Calculated properties

With PET-OMAD-S (machine-learned potential), we obtain for NiCo3Si4 (space group R3) an average volume per atom of 10.6 A^3/atom.
Calculations on K2LaRuO6 (space group Fm-3m) with SG4 yield an average volume per atom of 15.1 A^3/atom.
Calculations on CGe2Si5 (space group I-42m) with GFN1-xTB (tight binding) yield an average volume per atom of 19.1 A^3/atom.
Calculations on MgGeN2 (space group P3m1) with DFT (r2SCAN) yield an average volume per atom of 11.9 A^3/atom.